Calculated properties

Experimentally, TlGaSe2 (monoclinic, C2/c) has a band gap of 1.95 eV (indirect). HSE06@PBE predicts that orthorhombic TlGaSe2 (thallium gallium diselenide) (No. 23) has a computed bandgap energy of 0.83 eV. Measurements on unstrained MgO (Fm-3m) find a band gap of 7.8 eV (direct). DFT-r2SCAN predicts that MgO (P42/mnm) (on the lattice of ZnO) has a computed bandgap energy of 4.13 eV.